First-principles data

transition-state theory on r2SCAN+rVV10 (no better than guessing on published processes) gives the initial uptake of bis(ethylcyclopentadienyl)ruthenium after the inhibitor acetic acid (100 Pa; a full layer wherever it stays) on pair of bare Ru(0001) and, as its reference, amorphous Al₂O₃ with 7.2 OH/nm² (gas-phase precursor at a pressure of 10 Pa) (remark: this method missed its lab check on sticking probabilities; first steps on ideal surfaces, not a film's selectivity; one patch of a glass that a learned potential made; the slab has a lower form; this approach missed its lab check on selectivity; uptake on Al2O3 may be too low; uptake on Ru(0001) is rough) a log10 uptake rate on Ru(0001) minus log10 uptake rate on Al₂O₃ at 150 °C of 19.8, a log10 uptake rate on Ru(0001) minus log10 uptake rate on Al₂O₃ at 250 °C of 16.2 and a log10 uptake rate on Ru(0001) minus log10 uptake rate on Al₂O₃ at 350 °C of 13.8.